Calculated properties

gaseous WCl5(NEt2), name: pentachloro(diethylamido)tungsten by ωB97M-V//ωB97X-D3(BJ) → N(2p) character of the hole left by vertical ionisation 45 %, Cl(3p) character of the hole left by vertical ionisation 28 %, W(5d) character of the hole left by vertical ionisation 12 %, C(2p) character of the hole left by vertical ionisation 9 %, H(1s) character of the hole left by vertical ionisation 5 %, rms radius of the hole orbital for vertical ionization 2.1 angstrom
OH⁻-induced splitting of Si(OH)3-N(CH3)SiH3 (SiCN model cluster) at its Si–N bond under aqueous conditions, 3 further explicit waters, etchant at 1 mol/L, associative path by PBE0-D3(BJ)/SMD//B3LYP-D4 (remark: this method missed its lab check) → reactant-complex free energy at 25 °C, referenced to the free reactants -16.2 kJ/mol, relative Gibbs energy of TS1 (Si-O formation, 25 °C, separated reactants taken as zero) 52.1 kJ/mol, ΔG of the first intermediate (adduct) vs. separated reactants at 25 °C 27.1 kJ/mol, ΔG‡(TS2, H transfer) measured from the separated reactants at 25 °C 43.6 kJ/mol, ΔG(IM2) relative to isolated reactants (adduct, T = 25 °C) 28.3 kJ/mol, free energy at 25 °C of the third activated complex (cleavage of the Si-N bond) with the separated reactants taken as zero 38.6 kJ/mol
amorphous indium-gallium oxide (1:5 In:Ga), Ga atom (neighbours O at 1.86, 1.91, 1.93 and 1.98 Å; H at 1.80 Å; nearest metal Ga at 2.74 Å; 1.8 Å from the defect) at an O vacancy holding two H (charge +2; as one H on metal and a hydroxyl; the missing O was bonded to 1 In and 2 Ga; nearest metals Ga at 1.8 Å, Ga at 1.9 Å, In at 2.3 Å, Ga at 3.1 Å and Ga at 3.3 Å) by DFT (r2SCAN) (remark: not checked against measurements; a learned potential made the glass; without the cell's charged background, about 0.2 eV higher per unit of positive charge; with the core hole its sign may differ) → initial-state gallium 1s core-electron binding energy minus its mean value in the film without defects 0.54 eV, defect-induced initial-state shift in the Ga 1s binding energy of the same atom 0.43 eV
near-interface H interstitial in HfSiO4/Si(001), 0.1 Å into the amorphous HfSiO4 from interface 2, the lower (001) face of Si against HfSiO4, bonded to 2 Si at charge +1, bonded to 1 Si at charge -1 by hybrid DFT (HSE06) (remark: one site in one model) → integrated spin density in charge state 0 1 μB, nearest-neighbour distance of the H atom (H–Si), q = 0 1.501 angstrom, q_IAO(H), charge state 0 -0.12 e, Hirshfeld spin moment of the Si atom carrying the most spin, charge state 0 0.46 μB
Si2N2O (space group Cmc21), Sc on Si's site, charge +1, spin 1, about C1 symmetry, nucleus: Sc with 1 O at 1.85 Å and 4 N at 1.97 to 2.87 Å, part of the defect, 2.17 Å from the atom with the most spin by PBEsol on HSE06 geometries (remark: not checked against measurements; the sign means little, as η is near 1) → ⁴⁵Sc quadrupolar coupling constant C_Q 49.6 MHz
clean (-111) facet of m-HfO2, etch step *HfF + HF(g) → *HfF-F + H (on 1 O), where F is shared with Hf (HF splitting its H-F bond; once the site has reacted with 1 HF), 1.31 nm² cell by r2SCAN+rVV10 (remark: not checked against measurements) → adsorption energy of the reactant in the initial state, negative when bound -1.29 eV, reaction energy referenced to the separated reactants -1.54 eV
NiSi2 (space group Fm-3m, No. 225), interstitial indium by PBEsol on r2SCAN geometries (remark: not checked against measurements; it pushes an atom of Si off its site) → dissolution energy of In, referenced to bulk In 4.72 eV
O interface diffusion at the Mo(110) ∥ β-Si3N4(0001) CSL interface, matched at 15:2 surface cells, rotated by 19.5°, Si3N4 strained by 3.6% and 1.5% by DFT (r2SCAN) (remark: this method missed its lab check; an idealized interface; metastable, as the host can rebuild around the defect; some host atoms leave their sites in the lowest form) → interstitial O energy relative to the most stable O site there 0.00 eV
AlF* + H* → HF* + Al* on Ni2Al3(10-11) (Al termination) by RPBE//rev-vdW-DF2 (remark: a lower path, on which other bonds change too, may exist) → E_a relative to separately adsorbed reactants 2.79 eV
(2×2)-O/Ru(0001) (0.25 ML, hcp hollow), C atom (bonded to 2 H, N and C; C-N 1.47 Å, C-C 1.52 Å) of intact adsorbed Hf(NEtMe)4, coverage 0.57 per nm² by r2SCAN+rVV10 → C-H bond length (min) 1.09 angstrom, d_max(C–H) 1.14 angstrom, vertical offset Δz from the highest non-H atom of the pre-adsorption surface 1.4 angstrom
biaxially strained (+3.0%) clean Si(001)-(2×1), neutral Te atom on Si's site, 2.51 nm² cell by HSE06-D3(BJ)//r2SCAN+rVV10 (remark: r2SCAN+rVV10 missed its lab check; includes a rearrangement of the surface; its electronic state is in doubt) → ΔE(9→top), negative when favorable -3.06 eV, E_seg(9→2), negative = favourable -1.24 eV, E(layer 4, under a dimer row) − E(layer 9) -1.55 eV
an O vacancy with added H near the interface of SiO2 on the polar faces of 4H-SiC, 3.1 Å into the amorphous SiO2 from interface 1, the Si face, (0001), of 4H-SiC against SiO2 by DFT (r2SCAN) (remark: one site in one model; shallow levels aren't counted) → stable charge state at the VBM of 4H-SiC 1 e, lowest-formation-energy charge state at the 4H-SiC conduction band minimum 0.00 e
diamond (C), single vacancy complexed with a substitutional beryllium atom, charge +1, spin 1/2, about Cs symmetry by PBEsol on HSE06 geometries (remark: may not be the lowest state of this charge) → net unpaired spin on all beryllium atoms combined 0.12 electrons, net unpaired spin on all carbon atoms combined 0.88 electrons
MgO, palladium at the magnesium position, net spin 1 μB at charge +1 and 2 μB at charge 0 by DD-r2SCAN + one-dimensional multiphonon theory with HSE06 coupling (remark: the carrier changes its orbital on the way; from an extrapolated curve; other routes probably dominate; such values missed their lab check badly, and real capture can be far faster) → σ_p(T = 300 K) for direct multiphonon capture of a hole at a defect of charge 0 7e-22 cm²
amorphous indium-zinc oxide (5:1 In:Zn), O atom (bonded to 2 In and 2 Zn; 2.26 Å from the defect) at interstitial H (charge -1; as a hydroxyl; nearest metals Zn at 2.5 Å, Zn at 2.7 Å, In at 2.8 Å, In at 2.8 Å and In at 2.9 Å) by DFT (r2SCAN) (remark: not checked against measurements; a learned potential made the glass; it may ionize in a larger cell; metals trap two of the electrons, and in HSE06 such forms are almost never as stable as charge +1; without the cell's charged background, about 0.2 eV higher per unit of positive charge; with the core hole its sign may differ) → initial-state oxygen 1s core-electron binding energy minus its mean value in the film without defects -0.06 eV, defect-induced initial-state shift in the O 1s binding energy of the same atom -0.01 eV
gas-phase reaction Rh(iPr-amd)(CO)2 → Rh(iPr-amd)(CO) + CO, iPr-amd: N,N'-diisopropylacetamidinato by a collision-limit estimate on CCSD(T)//PBE0-D3(BJ) (remark: not checked against measurements) → upper-limit estimate of log10(k_∞ / s⁻¹) at T = 300 °C -1.2, upper-limit estimate of log10(k_∞ / s⁻¹) at T = 400 °C 1.7